r2SCAN gives As on Ga's site with added H near the interface of Al2O3 on cation-terminated In0.5Ga0.5As(001) (In$_{0.5}$Ga$_{0.5}$As side of interface 2 with Al$_2$O$_3$ (lower In$_{0.5}$Ga$_{0.5}$As(001) face, cation-terminated), distance 9.3 Å) (remark: one site in one model; shallow levels aren't counted; the passivant doesn't stay bonded at the defect) a defect charge q stable over the whole In$_{0.5}$Ga$_{0.5}$As bandgap of 1 e.